First-principles data

| formula | space group | theory | result |
|---|---|---|---|
| IrRh2Mg | Imm2 | r²SCAN | field gradient Vzz (Ir) 3.20 ×10²¹ V/m²; field gradient's asymmetry (Ir) 0.68; quadrupole coupling size (Ir) 63.2 MHz; highest NQR line (Ir) 34.0 MHz |
| BeHgTe2 | I-42d | r2SCAN+rVV10 | field gradient Vzz (Hg) 7.52 ×10²¹ V/m²; field gradient's asymmetry (Hg) 0.00; quadrupole coupling size (Hg) 70.4 MHz; highest NQR line (Hg) 35.2 MHz; field gradient Vzz (Be) -0.039 ×10²¹ V/m² |
| RbHgRhCl6 | P312 | r2SCAN+rVV10 | field gradient Vzz (Hg) 8.77 ×10²¹ V/m²; field gradient's asymmetry (Hg) 0.00 |
| IrNi4La2Sb3 | P-4m2 | r²SCAN | field gradient Vzz (Ir) 7.96 ×10²¹ V/m²; field gradient's asymmetry (Ir) 0.00 |
| Ga2PtMgCa | Imm2 | r²SCAN | field gradient Vzz (Pt) 15.0 ×10²¹ V/m²; field gradient's asymmetry (Pt) 0.84 |
| ScMgIr2 | P4/mmm | r²SCAN | field gradient Vzz (Ir) -10.8 ×10²¹ V/m²; field gradient's asymmetry (Ir) 0.43; quadrupole coupling size (Ir) 214 MHz; highest NQR line (Ir) 110 MHz |
| Au2SbF8 | C2/m | r2SCAN+rVV10 | field gradient Vzz (Au) -17.7 ×10²¹ V/m²; field gradient's asymmetry (Au) 0.79; quadrupole coupling size (Au) 235 MHz; highest NQR line (Au) 129 MHz |
| Pt2Ni3La | Cmmm | r²SCAN | field gradient Vzz (Pt) -28.5 ×10²¹ V/m²; field gradient's asymmetry (Pt) 0.67 |